DFT results

## triclinic Li3VOF5 [P1], Fe_V center, 1 in 4
r2SCAN+rVV10 results
remark: doubtful: it includes the strain energy of another functional's geometry
substitution energy E_sub: 4.5 eV

## Ta3W2Ru [P4/mmm], Fe substituting for W, 1 in 8
DFT (r2SCAN) results
density of states N(E) averaged over approximately EF ± 0.4 eV: 0.534 states/eV per atom
spin polarization P close to the Fermi level: 7.19 %
total spin magnetic moment of the cell: 1.417 μB
maximum local spin moment: 1.982 μB

## Mo4Pt3Ag [Cmm2]
DFT (LDA) results
density of states N(E) averaged over approximately EF ± 0.4 eV: 0.696 states/eV per atom

## cubic Ta3NbFe12 [Im-3m]
OFR2 results
magnetic moment: 0.8 μB/atom

## rhombohedral LiFeO3 [R-3], Mn_Fe center, 1 in 8
DFT (r2SCAN) results
calculated largest spacing between adjacent energy levels near the Fermi level: 1.164 eV
calculated HOMO-LUMO energy gap ΔEHL: 0.000 eV

## cubic Hf2RuRh [Fm-3m]
r2SCAN+rVV10 results
density of states N(E) averaged over approximately EF ± 0.4 eV: 0.696 states/eV per atom

## InGaSSe [Pmn21], (110) surface, 11.8 Å film
HSEsol results
remark: doubtful: the cells may differ in a second way, such as a distortion that only some of them made, so their differences needn't come from the stated change
calculated band gap: 2.3 eV

## cubic CaTl3 [Pm-3m], neutral Tl_Ca center, 32-atom cell
DFT (r2SCAN) results
mean outward NN displacement Δr around the defect: 0.022 Å
maximum host-atom displacement Δr_max: 0.022 Å

## monoclinic Mo4S5Te3 [Pm], Bi_Te center (site 1 of 3), 1 in 6
DFT (r2SCAN) results
remark: doubtful: the moment doesn't fit the electron count, so bands are partly filled on this k-mesh
total spin magnetic moment of the cell: 0.875 μB
maximum local spin moment: 0.240 μB

## monoclinic KFeAgF6 [C2], (100) surface plane, 11.8 Å film
optB88-vdW results
EA: 6.8 eV

## orthorhombic Ta2O5 (ditantalum pentoxide) [Cmmm], Mo_Ta center, 25% Mo
DFT (r2SCAN) results
total spin magnetic moment of the cell: 1 μB

## tetragonal Zr4IrGa [I422], (100) surface plane, 13.2 Å film
DFT (PBEsol) results
density of states N(E) averaged over approximately EF ± 0.2 eV: 1.075 states/eV per atom

## 2H-tantalum disulphide, Sn_S center, 1 in 16
DFT (LDA) results
remark: doubtful: the average over energy may be far from the value at the Fermi level itself, and can even change the other way
density of states N(E) averaged over approximately EF ± 0.4 eV: 0.499 states/eV per atom

## orthorhombic AuCu3 [Pmmm], (110) surface plane, 4.3 Å film
DFT (r2SCAN) results
remark: doubtful
density of states N(E) averaged over approximately EF ± 0.2 eV: 0.388 states/eV per atom

## rhombohedral MgY4AuZn2 [R-3m], neutral Y_Mg center, 32-atom cell
DFT (PBEsol) results
density of states N(E) averaged over approximately EF ± 0.4 eV: 0.904 states/eV per atom

## trigonal K3Ta2FeO9 [P-3m1], neutral Va_K center (site 2 of 2), 30-atom cell
DFT (r2SCAN) results
total spin magnetic moment of the cell: 7 μB
maximum local spin moment: 2.328 μB

## rhombohedral InGa3Sb4 [R3m], neutral Va_Sb center (site 1 of 8), 48-atom cell
DFT (PBEsol) results
mean outward NN displacement Δr around the defect: -0.651 Å
maximum host-atom displacement Δr_max: 1.308 Å

## rhombohedral HfZr2MoC4 [R3m], neutral Hf_Zr center (site 1 of 2), 32-atom cell, from the pure elements
r2SCAN+SOC results
remark: doubtful: the cells may differ in a second way, such as a distortion that only some of them made, so their differences needn't come from the stated change
formation energy: -0.3 eV

## trigonal Ti2N (dititanium nitride) [P-31m], (10-11) surface plane, 6.5 Å film
PBEsol+DMFT results
maximum PM-phase persistent d-shell moment: 0.286 μB
largest instantaneous d-electron local moment: 1.585 μB
effective mass enhancement: 1.255

## monoclinic LaAg5Zn7 [C2], neutral Va_Zn center (next to 4 Ag, 2 La and 6 Zn), 26-atom cell, from the pure elements
hybrid DFT (HSE06) results
remark: doubtful: it includes the strain energy of another functional's geometry
formation energy: 0.4 eV

## tetragonal Ti3MoCo2 [P4/mmm], (101) surface plane, 5.7 Å film
DFT (r2SCAN) results
calculated band gap: 0.0 eV

## W2Mo3S9Se, ultrathin sheet
DFT (PBEsol) results
remark: doubtful
EA: 3.9 eV

## YMnAu4, (110) slab, about 8 Å thick
PBEsol+DMFT results
maximum PM-phase persistent d-shell moment: 3.941 μB
largest instantaneous d-electron local moment: 4.020 μB

## rhombohedral Ba2AuCu [R3m]
r2SCAN+D4 results
density of states N(E) averaged over approximately EF ± 0.2 eV: 0.644 states/eV per atom
⟨vF⟩: 3.556 10⁵ m/s